Calculated properties

amorphous InZnO_x (In/Zn = 1/2), In atom (bonded to 5 O; to 6 O without the defect; 2.32 Å from the defect) at an O vacancy holding one H (charge +1; as H on metal; the missing O was bonded to 1 In and 3 Zn; nearest metals Zn at 1.6 Å, Zn at 2.3 Å, In at 2.3 Å, Zn at 2.9 Å and Zn at 3.6 Å); LAK on r2SCAN geometries (remark: such values missed their lab check, which had only other elements; a learned potential made the glass; includes a lasting rearrangement of the glass; the sign means little, as η is near 1); C_Q (e²qQ/h) of ¹¹⁵In: 281 MHz